{"formula": "orthorhombic Y2Mo3O12", "sg": "Pbcn", "xc": "r²SCAN shifted to the HSE06 gap", "refractive index at 589 nm (along a)": 1.79, "refractive index at 589 nm (along b)": 1.80, "refractive index at 589 nm (along c)": 1.80, "lab value": "Y2Mo3O12 (phase not stated): refractive index 2.03 (at 589 nm, in the basal plane); Y2Mo3O12 (tetragonal, P-421m): refractive index 2.031 (at 570 nm, along c)"}
{"formula": "cesium iron sulfide Cs7Fe4S8", "sg": "Cc", "xc": "r²SCAN+rVV10", "formation energy [eV/atom]": -1.15}
{"formula": "tungsten iridium nitride W3Ir2N", "sg": "P4_132", "xc": "DFT (r2SCAN)", "mean Bader charge (W) [e]": 1.11, "mean Bader charge (Ir) [e]": -0.88, "mean Bader charge (N) [e]": -1.59}
{"formula": "Ta-Cu-Au compound TaCuAu2", "sg": "P4mm", "xc": "DFT (r2SCAN)", "reflectance (450 nm) [%]": 48, "reflectance (550 nm) [%]": 54, "reflectance (633 nm) [%]": 62, "reflectance (650 nm) [%]": 62}